DFT results

formula  symmetry  method  result
Au₄Ga₄NiPd₃Pt₄  I4mm  PET-OMat-S (machine-learned potential)  transverse speed of sound in a polycrystal 1.626 km/s; elastic Debye temperature 219.3 K
Au₆BiIn₂Sb₃  Pm  PET-OMat-S (machine-learned potential)  transverse speed of sound in a polycrystal 1.104 km/s; elastic Debye temperature 128.5 K
HgNV₆Zn  I4/mmm  SevenNet-0 (machine-learned potential)  transverse speed of sound in a polycrystal 2.270 km/s; elastic Debye temperature 321.4 K
As₂BeMgP₂Si₂  C2  PBEsol  transverse speed of sound in a polycrystal 3.636 km/s; elastic Debye temperature 445.3 K; hole mass (harmonic mean over directions) 0.298 m_e
ordered Mg₀.₅Zn₀.₅SnP₂O₈  C2/m  MACE-MPA-0 (machine-learned potential)  transverse speed of sound in a polycrystal 3.526 km/s; elastic Debye temperature 503.9 K
FeNi₃Pt₄  I4/mmm  PBEsol  transverse speed of sound in a polycrystal 2.599 km/s; elastic Debye temperature 367.9 K
Cl₃IIn₂RbTl  Pm  HSE06  transverse speed of sound in a polycrystal 0.878 km/s; elastic Debye temperature 86.59 K
Ag₃Au₂In  P1  SevenNet-l3i5 (machine-learned potential)  transverse speed of sound in a polycrystal 0.997 km/s; elastic Debye temperature 127.3 K
Ga₃In₃LaY₂  Amm2  PET-OMAD-S (machine-learned potential)  transverse speed of sound in a polycrystal 2.159 km/s; elastic Debye temperature 251.9 K
Au₆CoMnPd  Cm  MACE-MPA-0 (machine-learned potential)  transverse speed of sound in a polycrystal 1.478 km/s; elastic Debye temperature 194.3 K
GeO₄Pb  Pnc2  PBEsol  transverse speed of sound in a polycrystal 2.184 km/s; elastic Debye temperature 326.5 K
MgTe₄Y₂  C2/m  PBEsol  transverse speed of sound in a polycrystal 1.955 km/s; elastic Debye temperature 205.8 K